NaCa2AlS4 (I-42m) was studied in MACE-MPA-0 (machine-learned potential) (remark: without LO-TO splitting), where its highest-frequency Γ mode without LO–TO splitting equals 414 1/cm.

AsSeO (#139) was studied in DFT (r2SCAN) (remark: without LO-TO splitting), where its highest-frequency Γ mode without LO–TO splitting equals 388 1/cm.

CsLaIn2I6 (#146) was studied in DFT (r2SCAN), where its formation energy equals -1.40 eV/atom.

Within hybrid DFT (HSE06), GaAl4Sb5 (Cm) is found to have a calculated band gap Eg of 1.59 eV. Measurements on Al0.8Ga0.2Sb (alloy, F-43m) find a band gap of 1.49 eV (300 K, cast ingot, p-type 8.6e17 to 2.8e18 cm-3, optical).

Co2PdSn4 (#166) (+0.75% (0001) biaxial strain) was studied in HSE03, where its D(E) averaged from about 0.2 eV below to about 0.2 eV above EF equals 0.443 states/eV per atom, its strain energy per atom equals 1.305 meV per atom and its direction-averaged in-plane stress σip (positive for tension) equals 1.412 GPa.

Na2YBiTeSe3 (#6) was studied in PET-MAD-S 1.6 (machine-learned potential), where its isotropic aggregate VS equals 2.045 km s⁻¹ and its Debye temperature (elastic) equals 222.3 K.

Within HISS, CoSiSO2 (#26) (under 4 GPa pressure) is found to have a max. atomic spin moment ms of 0.986 μ_B.

Within hybrid DFT (HSE06), HfCuSn (#186) is found to have a formation energy of -0.33 eV/atom.